1. clean m-ZrO₂(1̄11), reaction N2H4 → NHNH2* + H* (dissociative adsorption), cell area 1.33 nm²: r2SCAN+rVV10 length of the new H-O bond in the product 0.98 Å, length of the new N-Zr bond in the product 2.09 Å